{"formula": "Ag1 Cl3 Na2", "sg": "Immm, #71", "xc": "PBEsol+D3(BJ)", "calculated direct band gap [eV]": 2.956}
{"formula": "Li2TlAsI6", "case": "(11-20) film, about 11 Å thick (on the ordered crystal's own axes), with Br for the outermost I", "xc": "HSE06 hybrid DFT", "remark": "doubtful: a label or description may not fit the structure that was computed", "calculated direct band gap [eV]": 2.414}
{"formula": "Pt2SSe3", "sg": "Cm", "case": "sheet, 1 layer", "xc": "r2SCAN+D3(BJ)", "calculated direct band gap [eV]": 1.663}
{"formula": "Na4InBr5", "sg": "I4/m", "xc": "HSE06 hybrid DFT", "calculated direct band gap [eV]": 3.382}
{"formula": "Be1 S2 Zn1", "sg": "Cm, #8", "case": "(112̄0)-oriented surface, 7.2 Å thick film", "xc": "HSE06 hybrid DFT", "calculated direct band gap [eV]": 4.439}
{"formula": "Cd1 S3 Zn2", "sg": "P31m, #157", "case": "(101̄0)-oriented surface, 5.8 Å thick film", "xc": "HSE06 hybrid DFT", "calculated direct band gap [eV]": 3.337}
{"formula": "Fr4OCl2", "sg": "I4/mmm", "case": "(100) surface, 8.7 Å film", "xc": "N12", "remark": "doubtful: the gap is so narrow that the bands may be crossed or inverted", "calculated direct band gap [eV]": 0.071}
{"formula": "Cs1 H1 S1", "sg": "I4/m, #87", "xc": "HSE06 hybrid DFT", "calculated direct band gap [eV]": 4.613}
{"formula": "Ag2 Ge1 Hg1 Se3 Te1", "sg": "Cm, #8", "case": "(010)-oriented surface, 4.2 Å thick film", "xc": "r2SCAN meta-GGA", "calculated direct band gap [eV]": 1.914}
{"formula": "Cs1 Rb1 Te3", "sg": "Cmc2₁, #36", "xc": "AM05", "calculated direct band gap [eV]": 0.791}
{"formula": "Bi1 Lu1 O4", "sg": "P2₁/c, #14", "case": "(100)-oriented surface, 7.6 Å thick film", "xc": "DFT (PBEsol)", "calculated direct band gap [eV]": 0.590}
{"formula": "NaCa3Bi2H", "sg": "Immm", "case": "(100) surface, 4.6 Å film", "xc": "HISS+SOC", "calculated direct band gap [eV]": 1.242}
{"formula": "O6 Po1 Pt1 Sr1", "sg": "P312, #149", "case": "(112̄0)-oriented surface, 8.1 Å thick film", "xc": "DFT (PBEsol)", "remark": "doubtful: the cell isn't fully relaxed", "calculated direct band gap [eV]": 0.133}
{"formula": "Rb2 Se2 Te1", "sg": "Cmc2₁, #36", "case": "(110)-oriented surface, 6.3 Å thick film", "xc": "HSE06 hybrid DFT", "calculated direct band gap [eV]": 2.385}
{"formula": "Ag1 Ba1 P1", "sg": "P6₃/mmc, #194", "case": "(112̄0)-oriented surface, 4.4 Å thick film", "xc": "HSE06 hybrid DFT", "calculated direct band gap [eV]": 1.159}
{"formula": "Ba1 Cs2 I4", "sg": "C2/m, #12", "case": "(010)-oriented surface, 12.7 Å thick film", "xc": "HISS", "calculated direct band gap [eV]": 4.456}
{"formula": "Ca2 Mg1 O3", "sg": "P3̄m1, #164", "xc": "HSE06 hybrid DFT", "calculated direct band gap [eV]": 6.005, "orientationally averaged effective hole mass (harmonic average) [m_e]": 0.905}
{"formula": "LiNbO3-type MgSnO₃", "case": "(112̄0)-oriented surface, 10.5 Å thick film", "xc": "HSE06 hybrid DFT", "calculated direct band gap [eV]": 2.786}
{"formula": "Rb2N3I", "sg": "P4/mbm", "case": "(100) surface, 6.2 Å film", "xc": "r2SCAN meta-GGA", "calculated direct band gap [eV]": 4.515}
{"formula": "Ag1 Ba1 Se3 Y1", "sg": "Cmcm, #63", "case": "(110)-oriented surface, 12.1 Å thick film", "xc": "HSE06 hybrid DFT", "calculated direct band gap [eV]": 2.533}
{"formula": "La1 P1 Te1", "case": "slab model of the (010) surface, ca. 8 Å thick, in the ordered crystal's own setting, outermost Te sites occupied by Se", "xc": "HSE06 hybrid DFT", "calculated direct band gap [eV]": 0.411}
{"formula": "As1 Bi1 Hg1", "sg": "R3m, #160", "case": "(112̄0)-oriented surface, 10.0 Å thick film", "xc": "HSE06 hybrid DFT", "calculated direct band gap [eV]": 0.873}
{"formula": "H6 Ru1 Sr2", "sg": "Fm3̄m, #225", "case": "(111)-oriented surface, 13.0 Å thick film", "xc": "HISS+SOC", "calculated direct band gap [eV]": 3.776}
{"formula": "Bi1 O4 Sc1", "sg": "P2/c, #13", "case": "(001)-oriented surface, 10.6 Å thick film", "xc": "HSE06 hybrid DFT", "calculated direct band gap [eV]": 2.221}